With PBEsol, we obtain for Sc5TiIn6 [Immm] a net moment of 0.25 μB/atom.